{"compound": "In3P2As", "space_group": "I-4m2", "system": "+1.6% biaxial strain in the (100) plane, other dimensions held", "method": "GFN1-xTB (tight binding)", "E_strain [meV atom⁻¹]": 5.867, "avg. in-plane stress (+ = tension) [GPa]": 2.104}
{"compound": "Sn2CoMn", "space_group": "Fm-3m, cubic", "system": "(111) in-plane biaxial strain of -1.6%", "method": "PET-OMat-S (machine-learned potential)", "remark": "not the ground state", "E_strain [meV atom⁻¹]": 1.028, "avg. in-plane stress (+ = tension) [GPa]": -0.245}
{"compound": "Co3Fe4Mn", "space_group": "Cmm2, orthorhombic", "system": "(001) in-plane biaxial strain of +0.75%", "method": "MEAM (force field)", "E_strain [meV atom⁻¹]": 1.310, "avg. in-plane stress (+ = tension) [GPa]": 2.391}
{"compound": "antiperovskite SnCa3O", "space_group": "Pm-3m, cubic", "system": "(001) in-plane biaxial strain of +1.5%", "method": "r2SCAN meta-GGA", "E_strain [meV atom⁻¹]": 3.869, "avg. in-plane stress (+ = tension) [GPa]": 1.896}